DFT results

[DFT-r2SCAN] rhombohedral Zn8TlAl7As8S8 (space group R3m), (01-15) facet (remark: may be polar): E_surf = 0.78 J/m2